Crystal & System & Functional & Remark & Quadrupole coupling C_Q of ¹⁷O [MHz] & Field-gradient asymmetry η \\
\hline
amorphous InGaZnO4 of low density (5.24 g/cm³) & O atom (bonded to 1 In, 1 Ga and 1 Zn; 3.48 Å from the defect) at an O vacancy holding one H (charge +1; as H on metal; the missing O was bonded to 2 Ga and 2 Zn; nearest metals Ga at 1.8 Å, Ga at 1.9 Å, Zn at 2.6 Å, Zn at 3.3 Å and Zn at 3.6 Å) & r2SCAN & such values missed their lab check; a learned potential made the glass & 4.95 & 0.27 \\